a single W adatom on two layers of pseudomorphic Pd on Ru(0001)
functional: transition-state theory on PBEsol
remark: not checked against measurements; the added element's arrangement is assumed; the prefactor is assumed, and may be tenfold off
rate constant k_hop(25 °C) per path, easiest direction: 1.3e+11 s⁻¹
rate constant k_hop(100 °C) per path, easiest direction: 3.5e+11 s⁻¹